Simulation summary

At the HSE06 on r2SCAN geometries level, an H atom (neighbours Ga at 1.57 Å (which has 3 O), Ga at 1.99 Å (4 O); nearest O at 2.46 and 2.49 Å) at an O vacancy with one H 2.4 Å away (charge 0; as H on metal; the missing O was bonded to 1 In and 2 Ga; the metals nearest to the vacant site are In at 1.8 Å, In at 2.4 Å, Ga at 2.6 Å, Zn at 3.0 Å and Ga at 3.5 Å) in amorphous In-Ga-Zn-O (In:Ga:Zn = 2:1:1) (remark: not checked against measurements; a learned potential made the glass; this form is never the stable one in HSE06) shows a ¹H a_iso of 37 MHz, a weakest principal hyperfine coupling to the hydrogen-1 nucleus of 33.0 MHz, an A_mid(¹H) (hyperfine principal value of intermediate magnitude) of 34.4 MHz and a principal ¹H hyperfine coupling constant of greatest magnitude of 43.5 MHz.